DFT results

| formula | case | functional | remark | ΔE_seg(Ti) referenced to the slab centre (favourable if < 0) [eV per Ti] |
|---|---|---|---|---|
| free-standing (001) slab of antipolar orthorhombic (Pbca) ZrO2 with 6 cation layers | clean film indexed on a 10.1 × 5.3 × 5.1 Å cell, 1 Ti_Zr per 53 Å² surface supercell, dopants just beneath the outermost cation layer | r2SCAN+rVV10 | this method missed its lab check; includes a lasting rearrangement of the host | -0.190 |
| freestanding (110)-oriented rutile SnO2 (P42/mnm) film 6 cation layers thick | 2×1 lateral cell (43 Å²), no adsorbates, 1 substitutional Ti at Sn sites, dopants in cation layer 1 from the surface | r2SCAN+rVV10 | this method missed its lab check | -0.602 |